Calculated properties

* KRb2P [Fm-3m]: MN15 calculated energy gap 1.88 eV
* ordered W0.5Mo0.5O3 [R3m]: N12 G_VRH 40.61 GPa, Young's modulus (Voigt–Reuss–Hill average) 110.8 GPa, C11 207.7 GPa, C12 110.2 GPa, C13 97.41 GPa